Computed values

Q: What does HSE06 give for monoclinic Ag2Al2OS3 (space group C2) (remark: doubtful: the cell and its end members may not have kept one structure)?
A: The ΔH_mix relative to AgAlS2 (I-42d) and AgAlO2 (I-42d) is 17.20 meV per atom.